{"compound": "(010)-oriented WIrO4 surface", "space_group": "No. 65", "system": "film 6.8 angstroms in thickness", "method": "WC", "WF [eV]": 5.74}
{"compound": "Be", "space_group": "P63/mmc", "system": "(11-20) surface, 3.4 Å film", "method": "r²SCAN", "WF [eV]": 4.54, "experiment": "Be (P63/mmc): work function = 480 kJ/mol, or 4.97 eV"}
{"compound": "(100)-oriented MnP-type nickel monogermanide surface", "system": "film 8.0 angstroms in thickness", "method": "LDA", "WF [eV]": 4.65}
{"compound": "(11-20)-oriented ordered PbS0.5Se0.5 surface", "space_group": "No. 166", "system": "film 6.5 angstroms in thickness", "method": "LDA", "WF [eV]": 4.51}